DFT results

When Rb3Ta(O2)4 (I-42m) is calculated with r2SCAN meta-GGA, the strongest infrared line is 413 cm-1, the strongest infrared line's intensity is 597 km/mol, the total infrared intensity is 2277 km/mol and the highest polar longitudinal frequency is 885 cm-1.
We ran r2SCAN meta-GGA on Ba2LaF6 (Immm) and found that its rms displacement along one axis at 298 K (Ba) is 0.091 Å, its rms displacement along one axis at 298 K (La) is 0.089 Å and its rms displacement along one axis at 298 K (F) is 0.115 Å.